First-principles data

tetragonal Ba₂Pt₂Pd₂As₃ [I-4m2, #119]
functional: r2SCAN+D3(BJ)-ATM
density of states within about 0.2 eV of the Fermi level: 0.382 states/eV per atom

tetragonal WTl₂OF₅ [I4mm, #107]
functional: LDA
remark: doubtful: the average over energy may be far from the value at the Fermi level itself, and can even change the other way
density of states within about 0.2 eV of the Fermi level: 0.609 states/eV per atom

D019 MoCo₃ [P6₃/mmc, #194], -3% strain along [1-100], no Poisson relaxation
functional: LDA
density of states within about 0.2 eV of the Fermi level: 1.051 states/eV per atom
largest spin moment on one atom: 0.003 μB

hcp Fe
functional: HSE
density of states within about 0.2 eV of the Fermi level: 0.814 states/eV per atom
mean Fermi velocity: 5.186 10⁵ m/s